DFT results

At the r2SCAN with semicore states level, an O atom (bonded to 1 In, 2 Ga and 1 Zn at 1.90 to 2.20 Å) in amorphous InGaZnO₄ (defect-free, quenched sample 4) (remark: such values missed their lab check; a learned potential made the glass) shows a ¹⁷O quadrupole coupling constant (C_Q) of -2.45 MHz.